First-principles data

With r2SCAN, we obtain for La on Zr's site next to P on Si's site in ZrSiO4 (I41/amd) (charge 0) (remark: such values missed their lab check, which had only other elements) an initial-state Zr 3d binding-energy shift from the perfect crystal (one atom 4.5 Å from the defect's centre) of 0.15 eV.